Computed values

With r²SCAN+U, we obtain for Cs$_3$Ni$_2$I$_7$ in I4/mmm, #139 a density of 4.81 g/cm³ and an energy above competing phases of 57 meV/atom.
Calculations on S$_5$O$_4$ in P1, #1 with rev-vdW-DF2 yield a density of 2.46 g/cm³.
Calculations on Al$_5$MoN$_4$ in P3m1, #156 with r²SCAN yield a density of 4.07 g/cm³, an energy above competing phases of 223 meV/atom, a cohesive energy of 5.42 eV/atom and a states at Fermi level of 0.13 per eV per atom.
Calculations on Mg3As2Cl12 in P3 with r²SCAN+rVV10 yield a density of 2.41 g/cm³, an energy above competing phases of 21 meV/atom and a cohesive energy of 3.19 eV/atom.
Calculations on Li$_2$CaCO$_4$ in I$\bar{4}$2m, #121 with r²SCAN yield a density of 3.02 g/cm³, an energy above competing phases of 105 meV/atom and a cohesive energy of 5.24 eV/atom.
As measured, SiC (alpha, wurtzite, P63mc) has a density of 3.21 g/cm³ (300 K). As measured, SiC (β, F-43m) has a cohesive energy of 1227 kJ/mol (0 K, from formation enthalpies). Calculations on 10H-silicon carbide in P3m1, #156 with PBE yield a density of 3.17 g/cm³, an energy above competing phases of -204 meV/atom and a cohesive energy of 6.41 eV/atom.
With r²SCAN+rVV10, we obtain for barium hexafluoropalladate (BaPdF$_6$) in R$\bar{3}$m, #166 a density of 5.24 g/cm³, an energy above competing phases of -199 meV/atom and a cohesive energy of 4.15 eV/atom.
Calculations on BaSc$_2$OF$_6$ in Amm2, #38 with r²SCAN yield a density of 4.26 g/cm³.
Calculations on Cu5Ge2S7 in C2 with PBE yield a density of 4.37 g/cm³, a cohesive energy of 3.66 eV/atom and a states at Fermi level of 0.41 per eV per atom.
Calculations on MnAuSb in I$\bar{4}$m2, #119 with r²SCAN yield a density of 9.27 g/cm³, an energy above competing phases of 195 meV/atom, a cohesive energy of 3.10 eV/atom and a states at Fermi level of 0.10 per eV per atom.
Calculations on LaPt5 in P6/mmm with r²SCAN yield a density of 16.40 g/cm³ and a states at Fermi level of 0.68 per eV per atom.
With PBE, we obtain for Cs$_2$CuAlCl$_6$ in I$\bar{4}$2m, #121 a density of 2.43 g/cm³, an energy above competing phases of 33 meV/atom and a cohesive energy of 3.28 eV/atom.
Calculations on ScVCl4 in P2/c with r²SCAN+U+rVV10 yield a density of 2.93 g/cm³, an energy above competing phases of 265 meV/atom and a states at Fermi level of 0.06 per eV per atom.
With r²SCAN+rVV10, we obtain for RbWMo$_2$S$_3$ in P2$_1$/m, #11 a density of 6.04 g/cm³, an energy above competing phases of 20 meV/atom, a cohesive energy of 5.22 eV/atom and a states at Fermi level of 0.03 per eV per atom.
Calculations on CaAl2Si2-type BaMg$_2$As$_2$ in P$\bar{3}$m1, #164 with r²SCAN yield a density of 4.13 g/cm³, an energy above competing phases of -123 meV/atom and a cohesive energy of 3.39 eV/atom.
With r²SCAN, we obtain for LiYScCu$_2$ in P4$_2$/mnm, #136 (spin polarization neglected) a density of 4.58 g/cm³, a cohesive energy of 3.62 eV/atom and a states at Fermi level of 0.81 per eV per atom.
With r²SCAN+rVV10, we obtain for CsPSe4 in C2/m a density of 3.30 g/cm³, an energy above competing phases of 55 meV/atom and a cohesive energy of 3.04 eV/atom.
With PBE, we obtain for K$_2$NiAs$_2$ in Cmcm, #63 a density of 3.49 g/cm³, an energy above competing phases of -22 meV/atom and a cohesive energy of 2.91 eV/atom.
Calculations on Zr$_3$Ni$_3$Sb$_4$ in I$\bar{4}$3d, #220 with r²SCAN yield a density of 8.28 g/cm³, an energy above competing phases of 16 meV/atom and a cohesive energy of 4.84 eV/atom.
Calculations on Tl$_2$PbZrSe$_4$ in C2/c, #15 with r²SCAN yield a density of 7.38 g/cm³, an energy above competing phases of -9 meV/atom and a cohesive energy of 3.83 eV/atom.
With PBEsol, we obtain for Ba$_3$In$_3$Ge$_{20}$ in Pm$\bar{3}$n, #223 a density of 5.65 g/cm³ and a states at Fermi level of 0.39 per eV per atom.
Calculations on Fe$_2$GeO$_5$ in I4$_1$/amd, #141 with r²SCAN+U yield a density of 4.54 g/cm³ and an energy above competing phases of 77 meV/atom.
Calculations on USbTe in P4/nmm, #129 with r²SCAN+rVV10 yield a density of 9.36 g/cm³, an energy above competing phases of -141 meV/atom, a cohesive energy of 4.69 eV/atom and a states at Fermi level of 0.63 per eV per atom.
Calculations on Ba$_2$FeSbO$_6$ in Cmmm, #65 with r²SCAN+U yield a density of 6.78 g/cm³ and an energy above competing phases of 24 meV/atom.
With r²SCAN+rVV10, we obtain for Pb$_2$GeCl$_6$ in P31m, #157 a density of 5.14 g/cm³ and a cohesive energy of 3.28 eV/atom.
In the lab, HfCr2 (C14, P63/mmc) shows a density of 10.2 g/cm³. With PBE, we obtain for HfCr$_2$ in Fd$\bar{3}$m, #227 a density of 10.52 g/cm³, an energy above competing phases of -84 meV/atom, a cohesive energy of 4.98 eV/atom and a states at Fermi level of 0.57 per eV per atom.
Calculations on cesium hexafluorohafnate (Cs$_2$HfF$_6$) in C2/c, #15 with r²SCAN yield a density of 5.82 g/cm³ and a cohesive energy of 5.12 eV/atom.
With r²SCAN+U, we obtain for Ca$_4$FeO$_5$ in Cm, #8 a density of 3.65 g/cm³.
With r²SCAN, we obtain for YNi$_4$B$_4$ in P4$_2$/nmc, #137 a density of 6.91 g/cm³, a cohesive energy of 5.73 eV/atom and a states at Fermi level of 0.603 per eV per atom.
Calculations on ThGeF$_8$ in Pm, #6 with r²SCAN+rVV10 yield a density of 5.18 g/cm³, an energy above competing phases of 20 meV/atom and a cohesive energy of 5.24 eV/atom.
Calculations on MoSi2-type HfPd$_2$ with r²SCAN yield a density of 12.87 g/cm³, an energy above competing phases of 9 meV/atom, a cohesive energy of 5.67 eV/atom and a states at Fermi level of 0.58 per eV per atom.
Calculations on Na$_3$Sn$_3$BiSb$_2$ in P6$_3$mc, #186 with r²SCAN yield a density of 5.00 g/cm³, an energy above competing phases of 11 meV/atom, a cohesive energy of 2.55 eV/atom and a states at Fermi level of 0.04 per eV per atom.